{"compound": "D022 NbAl3", "space_group": "I4/mmm", "system": "Sn substituting for Al (site 1 of 2), 1 in 27", "method": "PBEsol", "density of states within about 0.4 eV of the Fermi level [states/eV per atom]": 0.188}
{"compound": "CdSSe5Zn5", "space_group": "P3m1", "system": "Zn-site In (site 1 of 5), 1 out of 15", "method": "HSE06", "remark": "doubtful", "net spin moment of the cell [μB]": 0.500, "largest spin moment on one atom [μB]": 0.157}
{"compound": "(100) Zn3Zr2 surface", "space_group": "P4/mbm", "system": "slab thickness = 6.5 Å", "method": "HSE06", "work function [eV]": 3.19}
{"compound": "In5LaLi", "space_group": "P4/mmm", "method": "HSE06", "calculated band gap [eV]": 0.00}
{"compound": "Al4NiPt3", "space_group": "P4/mmm", "system": "neutral missing Pt atom (8-fold site), 32 atoms per supercell, pure elements as reference", "method": "r2SCAN+rVV10", "defect formation energy [eV]": 1.39}
{"compound": "IrSc6SeTe", "space_group": "P-62c", "method": "PET-OMAD-S (machine-learned potential)", "energy of formation [eV per atom]": -0.93}
{"compound": "As2Ga4NP", "space_group": "P-4m2", "system": "As-site Si, 1 out of 8", "method": "r2SCAN", "lattice constant a [Å]": 3.755, "lattice constant c [Å]": 10.65, "mean distance from the doped site to its 4 nearest neighbours [Å]": 2.370, "change in volume per atom [%]": -0.209}
{"compound": "Cs3K2AuAs2", "space_group": "R-3m", "system": "(11-20) surface, 6.0 Å film", "method": "r2SCAN", "work function [eV]": 1.48}
{"compound": "ordered Si0.5Ge0.5C", "space_group": "Cm", "method": "PBEsol", "calculated band gap [eV]": 2.05}
{"compound": "B3N6NaPb2Sr2", "space_group": "Fmmm", "method": "SCAN", "calculated band gap [eV]": 1.00}
{"compound": "ordered Ba0.5Sr0.5Au2", "space_group": "P6/mmm", "method": "r2SCAN", "energy of formation [eV per atom]": -0.81}
{"compound": "LaPd2Sb2Zr", "space_group": "P-3m1", "method": "optB86b-vdW", "calculated band gap [eV]": 0.00}
{"compound": "CoRuSc4", "space_group": "I422", "system": "neutral Sc on the Co site, 24 atoms per supercell, pure elements as reference", "method": "PBEsol", "defect formation energy [eV]": 1.87}
{"compound": "MgInAl", "space_group": "I4mm", "system": "neutral Al-on-Mg antisite, 27-atom cell, from the pure elements", "method": "r2SCAN", "remark": "doubtful", "defect formation energy [eV]": 0.41}
{"compound": "(001) Ni3Rh2 surface", "space_group": "Immm", "system": "slab thickness = 12.8 Å", "method": "HSE12s", "remark": "doubtful: the cells may be in different spin or electronic states, so their differences needn't come from the stated change", "work function [eV]": 4.17}
{"compound": "Zr3RhCo2Ga3", "system": "(10-10) film, about 12 Å thick (on the ordered crystal's own axes), with Ni for the outermost Co", "method": "PBEsol", "mean distance to the nearest neighbour [Å]": 2.542, "height between the outermost atoms [Å]": 10.43, "distance from a replaced site to the nearest atom of the rest of the film [Å]": 2.462}
{"compound": "Sn2S3Te", "space_group": "Pmc21", "system": "sheet, 2 layers", "method": "LDA", "density of states within about 0.2 eV of the Fermi level [states/eV per atom]": 0.147}
{"compound": "W2SSeTe2", "space_group": "P3m1", "system": "neutral S vacancy, 24-atom cell, from the pure elements", "method": "LDA", "remark": "doubtful: it includes the strain energy of another functional's geometry", "defect formation energy [eV]": 4.26}
{"compound": "Ni3RuSi4", "space_group": "R3", "system": "Si-site Ge (next to 6 Ni, 1 Ru and 6 Si), 1 out of 16", "method": "MVS", "density of states within about 0.4 eV of the Fermi level [states/eV per atom]": 0.288}
{"compound": "AsFe3", "space_group": "P6_3/mmc", "method": "MACE-MPA-0 (machine-learned potential)", "elastic constant C44 [GPa]": 8.48, "Poisson's ratio (Hill average)": 0.411, "longitudinal speed of sound in a polycrystal [km/s]": 4.142, "transverse speed of sound in a polycrystal [km/s]": 1.610, "elastic Debye temperature [K]": 239.3}
{"compound": "CoFe9Pt2", "space_group": "P4/mmm", "system": "Fe-site Zn (site 1 of 4), 1 out of 18", "method": "r2SCAN", "density of states within about 0.4 eV of the Fermi level [states/eV per atom]": 0.537, "spin polarisation near the Fermi level [%]": -50.34, "net spin moment of the cell [μB]": 54.19, "largest spin moment on one atom [μB]": 3.101}
{"compound": "AlAs2B4P3", "space_group": "Imm2", "method": "r2SCAN", "volume [Å³ per atom]": 14.1}
{"compound": "(0001) Mg3Zr4 surface", "space_group": "P6_3/m", "system": "slab thickness = 7.5 Å", "method": "r2SCAN+rVV10", "work function [eV]": 4.07}
{"compound": "GeHf2Nb", "space_group": "P4/mmm", "system": "neutral Hf on the Ge site, calculated in a cell of 32 atoms", "method": "r2SCAN-L", "density of states within about 0.4 eV of the Fermi level [states/eV per atom]": 0.786}
{"compound": "H6IrKPb", "space_group": "P3m1", "system": "Ir-site Sn, 12.5% Sn substitution", "method": "RS-DDH", "calculated widest gap near the Fermi level [eV]": 1.593, "net spin moment of the cell [μB]": 1, "largest spin moment on one atom [μB]": 0.099}
{"compound": "(100) Ca2MgPd2 surface", "space_group": "Immm", "system": "slab thickness = 6.5 Å", "method": "vdW-DF-cx", "density of states within about 0.2 eV of the Fermi level [states/eV per atom]": 0.475}
{"compound": "AlCu5", "system": "slab cut parallel to the (10-10) plane, approximately 8 Å in thickness, {11-20}-oriented in the parent hexagonal frame, cobalt in place of the outermost copper", "method": "r2SCAN", "work function [eV]": 4.41}
{"compound": "YRhGa", "space_group": "Pnma", "method": "r2SCAN", "energy of formation [eV per atom]": -0.95}
{"compound": "CuF6Y", "space_group": "R-3", "system": "Cu-site Zn, 1 out of 4", "method": "HISS", "remark": "doubtful: it relaxed to a cell whose proportions differ from the given one's by over 8%", "calculated widest gap near the Fermi level [eV]": 5.087, "calculated gap between filled and empty levels [eV]": 0.000, "net spin moment of the cell [μB]": 7, "largest spin moment on one atom [μB]": 1.414}
{"compound": "(101) NiPZr4 surface", "space_group": "P4/mcc", "system": "slab thickness = 8.1 Å", "method": "PBEsol", "density of states within about 0.2 eV of the Fermi level [states/eV per atom]": 1.021}
{"compound": "Fe5Pt2PdNi2", "space_group": "P4mm", "system": "Mo substituting for Fe (next to 4 Fe and 8 Ni), 20% Mo", "method": "r2SCAN", "density of states within about 0.4 eV of the Fermi level [states/eV per atom]": 0.695, "spin polarisation near the Fermi level [%]": -42.68, "net spin moment of the cell [μB]": 14.79, "largest spin moment on one atom [μB]": 3.202}
{"compound": "(110) AgBi2CuIn2 surface", "space_group": "F222", "system": "slab thickness = 4.8 Å", "method": "LDA", "density of states within about 0.2 eV of the Fermi level [states/eV per atom]": 0.257}